DFT results

Interstitial N in IrSi (space group Pnma) (under 1 bar each of NH3 and H2, if no compound forms) was studied in DFT (r2SCAN) (remark: not checked against measurements), where its log₁₀ solubility of N (N/host atomic ratio) at 100 °C equals -32.2, its log₁₀ solubility of N (N/host atomic ratio) at 400 °C equals -17.5 and its log₁₀ solubility of N (N/host atomic ratio) at 800 °C equals -10.5.
Within r2SCAN+rVV10 on rescaled r2SCAN geometries, interstitial N in RhAl (space group Pm-3m) (under 1 bar each of NH3 and H2, if no compound forms) (remark: not checked against measurements) is found to have a log₁₀ solubility of N (N/host atomic ratio) at 100 °C of -46.4, a log₁₀ solubility of N (N/host atomic ratio) at 400 °C of -24.9 and a log₁₀ solubility of N (N/host atomic ratio) at 800 °C of -14.7.
Within PBEsol on rescaled RPBE geometries, the point defect Nᵢ in cubic Co (space group Fm3̄m) (FM, p_NH₃ = p_H₂ = 1 bar, compound phases excluded) (remark: the same calculation in RPBE missed its lab check on heats of solution; beyond the dilute limit, so only a formal value) is found to have a log₁₀ solubility of N (N/host atomic ratio) at 800 °C of -1.5.
The bound vacancy–nitrogen pair in cubic Nb (space group Im3̄m) (equilibrated vacancies, P_NH₃ = P_H₂ = 1 bar, provided no compound phase forms) was studied in RPBE on rescaled r2SCAN geometries (remark: not checked against measurements; beyond the dilute limit, so only a formal value), where its log₁₀ solubility of N (N/host atomic ratio) at 800 °C equals -0.9.
The point defect Nᵢ in cubic Pt (space group Fm3̄m) (p(NH₃) = p(H₂) = 1 bar, assuming no compound formation) was studied in PBEsol on rescaled r2SCAN geometries (remark: the same calculation in r2SCAN missed its lab check on heats of solution; run without spin, though r2SCAN would give the crystal moments), where its log₁₀ solubility of N (N/host atomic ratio) at 100 °C equals -38.2, its log₁₀ solubility of N (N/host atomic ratio) at 400 °C equals -20.6 and its log₁₀ solubility of N (N/host atomic ratio) at 800 °C equals -12.3.
Interstitial N in Zr (space group P63/mmc) (under 1 bar of N2, if no compound forms) was studied in PBEsol on rescaled r2SCAN geometries (remark: the same calculation in r2SCAN missed its lab check on heats of solution; beyond the dilute limit, so only a formal value), where its log₁₀ solubility of N (N/host atomic ratio) at 100 °C equals 50.3, its log₁₀ solubility of N (N/host atomic ratio) at 400 °C equals 25.9 and its log₁₀ solubility of N (N/host atomic ratio) at 800 °C equals 14.7.
The point defect Nᵢ in cubic W (space group Im3̄m) (1 bar N₂ atmosphere, in the absence of compound formation) was studied in r2SCAN+rVV10 on rescaled r2SCAN geometries (remark: the same calculation in r2SCAN missed its lab check on heats of solution), where its log₁₀ solubility of N (N/host atomic ratio) at 100 °C equals -22.8, its log₁₀ solubility of N (N/host atomic ratio) at 400 °C equals -14.4 and its log₁₀ solubility of N (N/host atomic ratio) at 800 °C equals -10.4.
Within RPBE on rescaled r2SCAN geometries, interstitial N in Ni3Si (space group Pm-3m) (under 1 bar each of NH3 and H2, if no compound forms) (remark: not checked against measurements) is found to have a log₁₀ solubility of N (N/host atomic ratio) at 100 °C of -37.0, a log₁₀ solubility of N (N/host atomic ratio) at 400 °C of -20.3 and a log₁₀ solubility of N (N/host atomic ratio) at 800 °C of -12.5.
The point defect Nᵢ in orthorhombic TiSi₂ (space group Fddd) (p(NH₃) = p(H₂) = 1 bar, assuming no compound formation) was studied in RPBE on rescaled r2SCAN geometries (remark: not checked against measurements), where its log₁₀ solubility of N (N/host atomic ratio) at 100 °C equals -20.0, its log₁₀ solubility of N (N/host atomic ratio) at 400 °C equals -10.6 and its log₁₀ solubility of N (N/host atomic ratio) at 800 °C equals -6.1.
Within PBEsol on rescaled r2SCAN geometries, the point defect Nᵢ in tetragonal TiAl (space group P4/mmm) (p(NH₃) = p(H₂) = 1 bar, assuming no compound formation) (remark: not checked against measurements; run without spin, though r2SCAN would give the crystal moments; beyond the dilute limit, so only a formal value) is found to have a log₁₀ solubility of N (N/host atomic ratio) at 100 °C of 22.6, a log₁₀ solubility of N (N/host atomic ratio) at 400 °C of 12.9 and a log₁₀ solubility of N (N/host atomic ratio) at 800 °C of 8.7.
The bound vacancy–nitrogen pair in hexagonal Ti (space group P6₃/mmc) (equilibrated vacancies, P_NH₃ = P_H₂ = 1 bar, provided no compound phase forms) was studied in r2SCAN+rVV10 on rescaled r2SCAN geometries (remark: not checked against measurements; a site further from the vacancy may bind it more; beyond the dilute limit, so only a formal value), where its log₁₀ solubility of N (N/host atomic ratio) at 100 °C equals 17.5, its log₁₀ solubility of N (N/host atomic ratio) at 400 °C equals 10.6 and its log₁₀ solubility of N (N/host atomic ratio) at 800 °C equals 7.6.
Within DFT (r2SCAN), N trapped at a vacancy in Al (space group Fm-3m) (vacancies in equilibrium, under 1 bar of N2, if no compound forms) (remark: not checked against measurements; a site further from the vacancy may bind it more) is found to have a log₁₀ solubility of N (N/host atomic ratio) at 100 °C of -2.8, a log₁₀ solubility of N (N/host atomic ratio) at 400 °C of -3.0 and a log₁₀ solubility of N (N/host atomic ratio) at 800 °C of -3.0.